Simulation summary

| compound | space group | functional | longitudinal sound velocity v_l (polycrystalline) [km s⁻¹] | polycrystalline shear wave velocity [km s⁻¹] | Debye temperature Θ_D from the average sound velocity [K] |
|---|---|---|---|---|---|
| LaRuZn4 | F-43m | PET-OMAD-S (machine-learned potential) | 4.080 | 1.750 | 232.7 |